Compound; Space group; Functional; Result
orthorhombic PdS2; Pbca; r²SCAN+rVV10 shifted to the HSE06 gap; "calculated energy difference ΔE (absorption onset minus band gap) 0.98 eV; threshold energy for direct absorption of 10 per micrometer 2.03 eV; direct absorption coefficient at 589 nm 12 per μm; ideal solar conversion efficiency of a 0.5 micron thick PV cell without phonon-assisted absorption 9.4 %"
CsTl(BH4)2; No. 166; DFT-r2SCAN; E_form -0.3 eV per atom
Mn3VCl8; No. 166; r²SCAN+U+rVV10; "mean Bader basin volume V_Bader of Mn 11.1 Å3; mean Bader basin volume V_Bader of V 11.3 Å3; mean Bader basin volume V_Bader of Cl 28.1 Å3"
Na2Pb2Ge2O7; No. 147; DFT-r2SCAN; "nearest-neighbour bond length d(Ge–O) 1.75 angstrom; nearest-neighbour bond length d(Pb–O) 2.23 angstrom; nearest-neighbour bond length d(Na–O) 2.40 angstrom"
SrGeWO6; No. 149; DFT-HSE06; calculated bandgap 4.0 eV
Tl6ReCl12; No. 148; r²SCAN+rVV10; "electric field gradient Vzz at Tl 10.9 ×10²¹ V/m²; asymmetry parameter of the electric field gradient at Tl 0.42; electric field gradient Vzz at Re 1.61 ×10²¹ V/m²; asymmetry parameter of the electric field gradient at Re 0.00; Re quadrupolar coupling constant CQ (absolute value) 75.6 MHz; max. NQR freq. (Re) 22.7 MHz"
CmTe2O5Br; I4/mmm; DFT-HSE06; "calculated min. direct gap 3.65 eV; calculated energy gap including spin-orbit interaction 3.42 eV"
Mg2AlSi2; No. 127; DFT-r2SCAN; "wavelength of the dip in reflectivity 670 nm; reflectance at the dip 48 %"
Cs2TaCl6; No. 225; r²SCAN+rVV10; "unsigned on-site spin magnetic moment (Ta, w/ SOC) 0.54 μ_B; total spin magnetization with SOC 0.97 μB per formula unit"
Co2ZrGe; Fm-3m; DFT-r2SCAN; "interband contribution to ε2 at 3 eV 22; interband contribution to ε2 at 5 eV 12"
YPd2Zn9; I41/amd; DFT-r2SCAN; bulk modulus 110 GPa
YPd4Pt; No. 12; DFT-r2SCAN; "electric field gradient Vzz at Y -1.82 ×10²¹ V/m²; asymmetry parameter of the electric field gradient at Y 0.13"
Pd8Ga; No. 139; DFT-r2SCAN; "intraband plasma frequency 5.59 eV; r.m.s. Fermi speed 3.77 ×10⁵ m/s; λ × ρ0 7.45 ×10⁻¹⁶ Ω m²; lowest plasma frequency ωp 5.36 eV; largest principal plasma frequency 6.02 eV; ρ0λ along the best axis 6.69 ×10⁻¹⁶ Ω m²"
Ca2MnIr3Ga4; P-4m2; DFT-r2SCAN; bulk modulus 112 GPa
TiTcIrSn; F-43m; DFT-r2SCAN; "formation energy relative to the convex hull 0.0 meV/atom; atomization energy per atom 5.92 eV per atom; ρ 12.12 g/cc; E_form (SOC) -0.577 eV per atom"
SrIn6Sn5; No. 71; DFT-r2SCAN; density of states at the Fermi level with spin-orbit coupling 0.50 per eV per atom
Mg2B; No. 166; DFT-r2SCAN; "electric field gradient Vzz at B 1.67 ×10²¹ V/m²; asymmetry parameter of the electric field gradient at B 0.00; B quadrupolar coupling constant CQ (absolute value) 1.64 MHz; max. NQR freq. (B) 0.820 MHz"
SrZnBe2F8; No. 12; DFT-r2SCAN; conduction-band effective mass 0.62 m₀
Am2(CN2)Cl2; No. 12; DFT-r2SCAN; conduction-band effective mass 0.91 m₀
CuAmOS; No. 129; DFT-r2SCAN; "unsigned on-site spin magnetic moment (Am, w/ SOC) 5.22 μ_B; total spin magnetization with SOC 5.84 μB per formula unit"
Tl2NdSmSe4; No. 10; r²SCAN+rVV10; occupied Se 4p band centre relative to the VBM -2.54 eV
BiCu3O2(SeO3)2I; Pmmn; r²SCAN+rVV10; "C11 112 GPa; C12 66.0 GPa; C13 33.9 GPa; C22 124 GPa; C23 38.6 GPa; C33 80.5 GPa"
Y3AgZn3; No. 12; DFT-r2SCAN; density of states at the Fermi energy 0.81 per eV per atom
Li6H4O; No. 63; DFT-r2SCAN; "me*[001] 0.47 m₀; electron effective mass along a 0.70 m₀; electron effective mass along b 2.3 m₀"
ScHfNiIr; No. 216; DFT-r2SCAN; "interband contribution to ε2 at 0.5 eV 81; interband contribution to ε2 at 0.75 eV 59; interband contribution to ε2 at 1 eV 37; interband contribution to ε2 at 1.25 eV 21; interband contribution to ε2 at 1.5 eV 13; interband contribution to ε2 at 2 eV 10"
Ag2Pt2O7; No. 227; DFT-r2SCAN; "electron occupation of the 4d subshell per silver atom 9.4; normalized first moment of the occupied Ag 4d projected density of states about EF -2.89 eV; electron occupation of the 5d subshell per platinum atom 7.4; normalized first moment of the occupied Pt 5d projected density of states about EF -4.46 eV; electron occupation of the 2p subshell per oxygen atom 4.8; normalized first moment of the occupied O 2p projected density of states about EF -3.70 eV"
NaSrMnH6; No. 216; r²SCAN shifted to the HSE06 gap; "threshold energy for direct absorption of 10 per micrometer 5.75 eV; direct absorption coefficient at 589 nm 0.00 per μm; ideal solar conversion efficiency of a 0.5 micron thick PV cell without phonon-assisted absorption 3.4 %"
RaReF6; No. 166; DFT-r2SCAN; "formation energy relative to the convex hull 0.0 meV/atom; atomization energy per atom 4.88 eV per atom; ρ 6.94 g/cc; E_form (SOC) -3.088 eV per atom"
2H-MoTe2; P63/mmc; r²SCAN+rVV10; "ab-plane effective electron mass 0.57 m₀; me*[001] 0.54 m₀"
Ba8RhPt2; No. 12; r²SCAN+rVV10; "electric field gradient Vzz at Rh 2.92 ×10²¹ V/m²; asymmetry parameter of the electric field gradient at Rh 0.35"
ScZrCoRu; No. 99; DFT-r2SCAN; density of states at the Fermi energy 0.36 per eV per atom
Nb2SiTe4; No. 14; r²SCAN+rVV10 shifted to the HSE06 gap; "refractive index (589 nm, 3° from c) 3.80; refractive index at 589 nm for light polarized almost perpendicular to the bc plane 4.57; real part of the refractive index for E ∥ b at 589 nm 4.59"